With r2SCAN, we obtain for HfNb2Si2C5 [R3m, No. 160] ((0001) plane strained biaxially by -3%) an atomic volume of 12.5 Å^3/atom.